First-principles data

La<sub>8</sub>CoMn<sub>7</sub>O<sub>24</sub> (Pm-3m, No. 221)
functional: r²SCAN+U
number of 3d electrons per manganese atom in filled states: 4.9
Mn 3d-band center vs. E<sub>F</sub> (occupied states): -4.73 eV
number of 2p electrons per oxygen atom in filled states: 5.0
O 2p-band center vs. E<sub>F</sub> (occupied states): -4.67 eV

Ca<sub>3</sub>Cr<sub>2</sub>H<sub>12</sub> (P-3m1, No. 164)
functional: r2SCAN
electric field gradient (EFG) V<sub>zz</sub> at chromium nuclei: 0.47 ×10²¹ V/m²
EFG asymmetry (Cr): 0.11
magnitude of C<sub>Q</sub>(Cr): 1.70 MHz
max. NQR freq. (Cr): 0.850 MHz

CaLaFeMoO6 (Pc)
functional: r²SCAN+U
electron mass 4° off the c-axis: 3.5 m_0
effective electron mass in the b direction: 5.3 m_0
CB effective mass m<sub>e</sub>* at 4° from the a* direction: 6.1 m_0

Sr<sub>2</sub>Ca<sub>6</sub>Au (Fm-3m, No. 225)
functional: r2SCAN
450 nm reflectance: 59 %
550 nm reflectance: 70 %
633 nm reflectance: 71 %
650 nm reflectance: 71 %

FeSe<sub>2</sub>O<sub>5</sub> (Pbcn, No. 60)
functional: r²SCAN+U
conduction-band density-of-states effective mass: 2.1 m_0
electron effective density of states (Nc) at 300 K: 7.5e+19 per cm³
gap to the next-higher conduction band in the same spin channel: 0.19 eV
m<sub>dh</sub>*: 24 m_0
hole effective density of states (Nv) at 300 K: 2.9e+21 per cm³
separation of the two highest valence bands in the VBM spin channel: 0.00 eV

Ti<sub>6</sub>Fe<sub>5</sub>Zn (Immm, No. 71)
functional: r2SCAN
mean Bader effective charge Q<sub>B</sub> of Ti: 1.21 e
mean Bader effective charge Q<sub>B</sub> of Fe: -1.26 e
mean Bader effective charge Q<sub>B</sub> of Zn: -0.96 e

BaCa<sub>6</sub>Mg<sub>2</sub> (C2/m, No. 12)
functional: r2SCAN
single-crystal elastic constant C46: 0.5 GPa

BaCu<sub>4</sub>Si<sub>2</sub> (Cmmm, No. 65)
functional: r2SCAN
electric field gradient (EFG) V<sub>zz</sub> at barium nuclei: -5.48 ×10²¹ V/m²
EFG asymmetry (Ba): 0.28
magnitude of C<sub>Q</sub>(Ba): 31.3 MHz
max. NQR freq. (Ba): 15.8 MHz
electric field gradient (EFG) V<sub>zz</sub> at silicon nuclei: 2.52 ×10²¹ V/m²
EFG asymmetry (Si): 0.46